(11-20)-oriented YCuSeS surface (P3m1) / DFT (r2SCAN) / surface formation energy 0.71 J/m2
(110)-oriented MgCuAs surface (P4/nmm) / DFT (r2SCAN) / surface formation energy 0.72 J/m2